crystal	symmetry	system	method	remark	result
gallium arsenide	-	complex formed by a H interstitial and a vacancy on the As sublattice, net spin moment: 1 μB for charge -1, 0 μB for charge -2	HSE	one charge is never the lowest (negative U); the same atoms are lower as another defect; one vibration describes it poorly; such values missed their lab check	Huang Rhys factor (charge -1, from the geometry of charge -2) 45; effective phonon energy (charge -1, along the -1/-2 configuration coordinate) 9 meV; Huang Rhys factor (charge -2, from the geometry of charge -1) 54; effective phonon energy (charge -2, along the -1/-2 configuration coordinate) 12 meV; emission width at 0 K (hole capture at charge -2) 0.09 eV
cubic silicon	Fd-3m	Ca interstitial at the perfect 60° dislocation, Burgers vector 1/2⟨110⟩, line along ⟨110⟩, glide plane (111), core structure: glide set, with a 5/7 ring and its core atoms paired along the line, one defect per 15.4 Å of line	r²SCAN	not checked against measurements	transition level above the bulk valence band (+2/+1, in the bulk) 0.57 eV
Ti(CH3)Cl3 adsorbed on Si/Ti-terminated Ti5Si3(0001)	-	-	RPBE//rev-vdW-DF2	the same calculation in rev-vdW-DF2 missed its lab check on binding energies; the program warned about an electronic state; some starts fell apart, so it may be short-lived	harmonic free energy of adsorption at 10 Pa (200 °C) 0.07 eV; harmonic free energy of adsorption at 10 Pa (300 °C) 0.35 eV; harmonic free energy of adsorption at 10 Pa (400 °C) 0.64 eV
h-boron nitride	P6_3/mmc	complex formed by substitutional C on the N site and substitutional C on the B site, at the measured lattice, charge 0, C2v symmetry, atom: one of the defect's two C, with 1 C and 2 N as neighbours	r²SCAN	-	single-atom (Einstein) wavenumber (stiffest axis, with all other atoms held) 1254 cm-1; single-atom (Einstein) wavenumber (middle axis, with all other atoms held) 1094 cm-1; single-atom (Einstein) wavenumber (softest axis, with all other atoms held) 657 cm-1
hexagonal molybdenum disulfide	P6_3/mmc	2H phase, sheared along [1-100] on (0001), remaining stresses zero	r²SCAN+rVV10	-	shear modulus (at small strain) 15.5 GPa
palladium interstitial in amorphous Ta50N32O18	-	seeded in the largest open-volume sites and relaxed, site-averaged	r²SCAN	not checked against measurements; a learned potential made the glass; the glass settled further at some sites	solution energy (against bulk Pd) 0.92 eV
tetragonal copper dialuminide	I4/mcm	vacancy-mediated migration of Re, replacing aluminum, with an aluminum-site vacancy as its partner	RPBE on r²SCAN geometries	not checked against measurements; activation energies built on it missed their lab check	migration barrier (within the (110) plane) 1.14 eV; upper bound on the migration barrier (in all three dimensions) 1.19 eV; top of the highest hop in which the guest moves (above the lowest guest-vacancy pair) 1.14 eV
CdTe:Al (F-43m, N_Al = 4.5×10²⁰ cm⁻³, 3.12% of Cd sites)	-	periodic dopant array, charge state q = 0, cell fixed to the undoped r2SCAN+rVV10 lattice, no SOC	r²SCAN	not checked against measurements	band velocity relative to the undoped band's (corrected for the array's band folding, at the Fermi surface) 0.98; spectral weight kept by the unfolded band (at the Fermi surface) 92 %; share of the band on Al (at the Fermi surface) 4.1 %; share of the band on the replaced atom before doping (at the Fermi surface) 1.4 %
gaseous GeMe2Et	-	name: ethyldimethylgermanium	binary-encounter-Bethe (BEB) theory on G0W0 levels//ωB97X-D3(BJ)	this method missed its lab check	peak total electron-impact ionization cross section 16.9 Å²
fluorinated ZnO(10-10) surface of wurtzite, 11.9 F per nm²	-	surface Zn atom (bonded to 2 O and F, and to 2 Cl of the adsorbate; 1.5 Å below the adsorbate-free surface's top heavy atom) beside reacted ZrCl4 (split into Cl3F2Zr (with F2 from the slab, on O and Zn) and Cl (on Zn)), surface concentration Γ = 0.75 nm⁻²	HSE06 ΔSCF on r²SCAN+rVV10 geometries	its lab check passed, but had no case like this; the surface is metastable, as it has a lower form; other products may be lower	core-level Zn 2p3/2 binding-energy shift (relative to the substrate's own line) 1.01 eV
Si2Cl6* → SiCl2SiCl3* + Cl* step on a NiSi(111) slab with Ni/Si termination and 1.9 acac per nm² already adsorbed	-	1.54 nm² cell, acac: acetylacetonate	r²SCAN+rVV10//rev-vdW-DF2	the same calculation in rev-vdW-DF2 missed its lab check on clean surfaces' barriers	activation barrier from the adsorbed reactant 0.91 eV; energy of the transition state relative to the gas-phase reactant 0.23 eV
amorphous porous organosilicate (SiCOH) with a 2:3 molar ratio of methyl groups to silicon (Si27C18O45H54 structural model)	-	reaction Si-O + CH3OH → Si-OCH3 + H-O of one molecule with one Si-O bond, one site chosen for a low-lying TS, d(Si–O) = 1.61 Å, ∠Si–O–Si = 148°, 4 O on the attacked Si, 2 Si on the leaving O	r²SCAN on r²SCAN+rVV10 geometries	not checked against measurements; the glass is a bond-switching model	energy of the molecule beside the bond before it reacts (relative to the free gas and the empty glass) -0.09 eV
orthorhombic (Pca2_1) ZrO2(001) ferroelectric capacitor with W(110) electrodes at zero bias	-	8 cation planes thick, bcc W strained to fit the film, abrupt single-domain model, polarization counted from cubic fluorite, with 1/2 O removed and 1/2 N added for each outermost cation at its top interface, polarized away from the top interface	PBEsol on r²SCAN+rVV10 geometries	not checked against measurements; includes any change in the interface's reconstruction	energy change from the stoichiometric interface (relative to O2 and N2 at 0 K, uncorrected) 1.79 eV per O replaced
4H-SiC	P63mc	vanadium (V, which isn't a vacancy) on Si's site next to a vacancy of C, in its lowest form at each charge	HSE	not checked against measurements	relaxation volume (charge +1, Fermi level at the valence band top) 0.3 Å³; relaxation volume (charge +1, Fermi level at the conduction band bottom) 0.7 Å³; slope of the formation energy with tensile biaxial strain in the (001) plane (charge +1, Fermi level at the valence band top) -63 meV/%; slope of the formation energy with tensile strain under uniaxial stress along [100] (charge +1, Fermi level at the valence band top) -25 meV/%
α-cristobalite SiO2(101) slab bearing 4.9 single silanols (≡Si-OH) per square nanometer of surface	-	band of the O-H stretch of weakly hydrogen-bonded OH bonded to Si and Zn (one mode per cell) at the reacting site before the step Zn-O-H* + HfCl4 → Zn-O-HfCl3* + HCl (earlier: ZnMe2 binds at O-H and loses Me as CH4, then H2O replaces the grafted group's Me with OH, releasing CH4), computational cell 1.6 nm² in area	GGA-PBEsol	not checked against measurements; rough, from few k-points	infrared intensity (per cell, summed over both in-plane directions) 590 km/mol
amorphous indium-zinc oxide (1:2 In:Zn)	-	Zn atom (with a share of the trapped electrons; neighbours O at 1.90, 1.93, 1.96 and 2.20 Å; nearest metal Zn at 2.92 Å; 2.23 Å from the defect) at an O vacancy (charge 0; the missing O was bonded to 2 In and 2 Zn; nearest metals Zn at 2.1 Å, Zn at 2.2 Å, In at 2.3 Å, In at 2.6 Å and Zn at 3.3 Å)	LAK ΔSCF on r²SCAN geometries	not checked against measurements; a learned potential made the glass	core-level Zn 2p binding-energy shift (relative to its element's mean in the defect-free film) 0.03 eV
model structure 2 for the GeO2-on-Ge(001) system	-	O atom (bonded to 2 Ge at 1.72 to 1.81 Å with an angle of 117°; 2.5 Å from the defect's centre; 3.2 Å into the amorphous GeO2 from the interface) at an O dangling bond (backed by one Ge) (charge -1; 4.4 Å into the amorphous GeO2 from the interface) in a stack	PBEsol ΔSCF on HSE06 geometries	atoms' shifts narrowly missed their lab check; one small model of the interface	core-level O 1s binding-energy shift (relative to the same atom without the defect) -1.60 eV; initial-state part of the O 1s shift (relative to the same atom without the defect) -1.50 eV; final-state (screening) part of the O 1s shift (relative to the same atom without the defect) -0.10 eV
wurtzite BeO	P63mc	Zn migration by the interstitial mechanism, path: the lowest for long-range travel within one plane, charge 0	GGA-PBEsol	a rival form or path lies close; not checked against measurements	lowest principal value of the saddle's elastic dipole less the ground state's orientation average (positive if it expands the crystal) -2.3 eV; middle principal value of the saddle's elastic dipole less the ground state's orientation average (positive if it expands the crystal) 1.7 eV; highest principal value of the saddle's elastic dipole less the ground state's orientation average (positive if it expands the crystal) 8.6 eV
Ga vacancy near the HfO2/GaAs(110) interface	-	at 1.1 Å into GaAs off interface 2, the GaAs (110) lower face bordering HfO2, with bonds to 3 As and 1 O	HSE	one site in one model; this method missed its lab check	isotropic As-75 hyperfine coupling of the atom with the most spin (charge state -2) 91.8 MHz
Rh(CH2CHCH2)(CO)2 adsorbed on Al/Rh-terminated RhAl(110) precovered with 15.8 Al per nm²	-	1.01 nm² cell	RPBE//rev-vdW-DF2	the same calculation in rev-vdW-DF2 missed its lab check on clean surfaces; the surface itself rearranges; it binds differently on the clean surface	change in adsorption energy from the clean surface (positive if weaker) 0.99 eV
reaction Ru(cyclo[C(CHCH3)CHCHCHCH])(EtCp)* → Ru(EtCp)* + cyclo[C(CHCH3)CHCHCHCH]* on Ru(10-11)	-	-	harmonic transition-state theory on rev-vdW-DF2	this method missed its lab check on barriers; an adsorbate's ring lies on the surface, and has nearly left its metal; close to its periodic image, so may depend on the cell's size; no saddle, and the path may rise further	log10 of the forward rate constant in s⁻¹ (200 °C) -0.3; log10 of the forward rate constant in s⁻¹ (300 °C) 2.2; log10 of the forward rate constant in s⁻¹ (400 °C) 3.9
amorphous Hf0.5Zr0.5O2/amorphous SiO2 heterostructure	-	O atom (bonded to 2 Si at 1.70 to 1.73 Å and 1 Zr at 2.27 Å; 3.7 Å from the defect's centre; 0.1 Å into the amorphous Hf0.5Zr0.5O2 from the interface) at an O vacancy (charge +2; 3.1 Å into the amorphous SiO2 from the interface) in a stack	PBEsol ΔSCF on HSE06 geometries	atoms' shifts narrowly missed their lab check; one small model of the interface; includes a wider rearrangement of the stack	core-level O 1s binding-energy shift (relative to the mean line inside the amorphous Hf0.5Zr0.5O2 without the defect) 2.49 eV; initial-state part of the O 1s shift (relative to the mean line inside the amorphous Hf0.5Zr0.5O2 without the defect) 1.43 eV; final-state (screening) part of the O 1s shift (relative to the mean line inside the amorphous Hf0.5Zr0.5O2 without the defect) 1.06 eV
pristine AlN (10-10) facet	-	surface Al atom (bonded to 3 N, and to C of the adsorbate; level with the adsorbate-free surface's top heavy atom) beside intact adsorbed GaEt3, surface concentration Γ = 1.08 nm⁻²	r²SCAN on r²SCAN+rVV10 geometries	at best metastable, as a reacted form is lower	Bader charge of Al (ground state) 2.39 e; Bader charge of Al (with the core hole, counting its charge) 2.57 e
cubic boron arsenide	F-43m	phosphorus on the boron sublattice at the As-core 30° Shockley partial dislocation, Burgers vector 1/6⟨112⟩, line along ⟨110⟩, glide plane (111), core structure: glide set, with its core atoms paired along the line, one defect per 13.5 Å of line	HSE06 on r²SCAN geometries	not checked against measurements	most stable charge state (at the core, Fermi level at mid-gap) 0.00 e; most stable charge state (in the bulk, Fermi level at mid-gap) 2 e; transition level above the bulk valence band (+1/0, at the core) 0.57 eV; transition level above the bulk valence band (0/-1, at the core) 1.11 eV; transition level above the bulk valence band (+2/+1, in the bulk) 1.01 eV; transition level above the bulk valence band (+1/0, in the bulk) 1.43 eV
amorphous oxide with a metal composition of In:Ga:Zn = 10:1:1	-	O atom (bonded to 3 In; to 3 In and 1 Zn without the defect; 3.22 Å from the defect) at an O vacancy with one H 2.6 Å away (charge -1; as H on metal; the missing O was bonded to 3 In; the metals nearest to the vacant site are In at 1.9 Å, In at 2.2 Å, In at 2.3 Å, In at 2.9 Å and Zn at 3.2 Å)	r²SCAN	such values missed their lab check; a learned potential made the glass; it may ionize in a larger cell; metals trap two of the electrons, and in HSE06 such forms are almost never as stable as charge +1	quadrupole coupling C_Q of ¹⁷O 2.75 MHz; field-gradient asymmetry η 0.65
O-deficient site (V_O) with added S close to the a-SiO2/a-InGaZnO4 interface	-	distance from interface 1 into the amorphous SiO2: 0.3 Å	HSE	one site in one model; this method missed its lab check	isotropic S-33 hyperfine coupling of the atom with the most spin (charge state +1) 60.6 MHz
amorphous oxide with a metal composition of In:Ga:Zn = 1:3:6	-	O atom (neighbours Zn at 1.90 Å (which has 4 O), Zn at 1.92 Å (4 O), Zn at 1.96 Å (4 O), Zn at 2.34 Å (4 O); 2.35 Å from the defect) at an O vacancy (charge 0; the missing O was bonded to 1 Ga and 3 Zn; nearest metals Zn at 1.5 Å, Ga at 1.6 Å, Zn at 2.0 Å, Zn at 2.7 Å and Zn at 3.5 Å)	r²SCAN	such values missed their lab check; a learned potential made the glass	quadrupole coupling C_Q of ¹⁷O 1.66 MHz; field-gradient asymmetry η 0.52
amorphous InGaZnO4 with 6.9 OH per nm²	-	reaction OH* + EtOH → OEt* + H2O (surface group's replacement), 1.16 nm² cell	HSE06-D3(BJ)//r²SCAN+rVV10	one patch of a glass that a learned potential made	theoretical gap of the thin slab with its surface states (before the step) 3.01 eV; highest occupied level of the slab (before the step, relative to vacuum) -6.69 eV; lowest unoccupied level of the slab (before the step, relative to vacuum) -3.68 eV; theoretical gap of the thin slab with its surface states (at the transition state) 2.98 eV; theoretical gap of the thin slab with its surface states (after the step, with any gaseous product gone) 2.97 eV; highest occupied level of the slab (after the step, with any gaseous product gone, relative to vacuum) -6.24 eV
cubic cobalt disilicide	Fm-3m	substitutional Os on the Si site, chemical potentials bounded by the elemental phases or spontaneous vacancy formation, competing compounds not considered	optB86b-vdW on r²SCAN geometries	not checked against measurements	solution energy (Co-rich, Os from bulk Os) 0.36 eV; solution energy (Si-rich, Os from bulk Os) 1.03 eV
monoclinic HfO2(001) after hydroxylation, with 7.6 bridging OH per nm²	-	one impact of a neutral 25 eV Ar atom, incident along the normal, aimed at a point 0.1 Å from the highest Hf atom, on a line that passes 1.83 Å from O at the top and 1.78 Å from O 0.3 Å below the top, slab at 0 K, at the moment of the greatest force on the projectile	PBEsol on r²SCAN geometries	not checked against measurements; one trajectory, not a mean	potential energy (relative to the slab at rest and the projectile far away) 18.73 eV
one Se atom on free-standing graphene with a six-atom hole (one ring) whose 6 rim atoms each carry one H	-	-	r²SCAN+rVV10	the atom probably desorbs more easily than it passes	zero-point correction to the barrier to pass through the sheet from where it lands 0.00 eV
CH3CH2CH2* → CH3CHCH2* + H* on η2-CuAl(001) (Al/Cu-terminated, axis convention b < c < a)	-	-	RPBE//rev-vdW-DF2	-	activation barrier from the adsorbed reactant 1.25 eV